Calculated properties

| Formula | Symmetry | Case | Functional | Remark | Result | measured |
|---|---|---|---|---|---|---|
| TaW5Mo2 | I4/mmm, no. 139 | - | HSE06 | - | softest optical mode frequency at q = 0 (negative if unstable) 131.0 cm-1 | - |
| ordered In0.5Ga0.25Al0.25P | Pm, no. 6 | -3% uniaxial strain along [010] | PBEsol | - | computed Eg 0.8 eV | unstrained In0.5Ga0.25Al0.25P (alloy, F-43m): band gap 2.25 eV (disordered alloy, at direct-indirect crossover composition) |
| InAl2P3 | Imm2, no. 44 | +2.4% biaxial strain in the (001) plane | GFN1-xTB (tight binding) | - | E_strained − E_unstrained 7.242 meV atom⁻¹; mean in-plane stress (negative in compression) 2.065 GPa | - |
| ZnReO3 | R-3 | - | HSE06 | - | computed Eg 1.3 eV | - |
| Bi3SbO8 | P-1, no. 2 | - | MACE-MPA-0 (machine-learned potential) | - | E_form -1.4 eV atom⁻¹ | - |
| CuSn2 | Fm-3m, no. 225 | on the lattice of IrSn2 | MS2 | doubtful | density of states N(E) averaged over approximately EF ± 0.2 eV 0.471 states/eV per atom; ⟨vF⟩ 10.99 10⁵ m/s | - |
| Be2TeO | Cmmm | - | LDA | - | median optical transition energy E_med 5.492 eV | - |
| CaAgLaGa | F-43m, no. 216 | - | OFR2 | - | atomic volume 25 Å³/atom | - |
| AuFe2Zn | P4/mmm, no. 123 | - | r2SCAN+SOC | - | density of states N(E) averaged over approximately EF ± 0.2 eV 0.581 states/eV per atom; largest single-site spin moment (m_max) 2.975 Bohr magnetons; largest absolute orbital contribution to an atom's magnetic moment 0.052 Bohr magnetons | - |
| Cs2SN2 | R-3m, no. 166 | - | WC | - | E_form -0.6 eV atom⁻¹ | - |
| BaZrO3 | R-3c | - | HSE06 | doubtful: two programs disagree under PBEsol | average nearest-neighbor distance ⟨dNN⟩ 2.258 Å | - |
| ZnHfO3 | R3c | - | r2SCAN | - | Debye temperature (elastic) 463.4 K | - |
| Hf2ZrMoN4 | Pmmm, no. 47 | - | PBEsol | - | density of states N(E) averaged over approximately EF ± 0.2 eV 0.407 states/eV per atom; Hill shear modulus 124.2 GPa; VRH-averaged elastic modulus E 326.5 GPa; VRH Poisson's ratio 0.314; longitudinal sound speed in the polycrystalline material 6.394 km s⁻¹; aggregate shear-wave velocity VS 3.330 km s⁻¹ | - |
| ordered ZnGeP1.5Sb0.5 | C2, no. 5 | - | LDA | doubtful: it includes the strain energy of another functional's geometry | E_form -0.1 eV atom⁻¹ | - |
| AlVO4 | Cmcm, no. 63 | - | PET-OMAD-S+D3(BJ) (machine-learned potential) | - | Debye temperature (elastic) 734.7 K | - |
| TaAu6Al | P4/mmm, no. 123 | on the lattice of TaPt6Al | HSE06 | - | computed Eg 0.0 eV | - |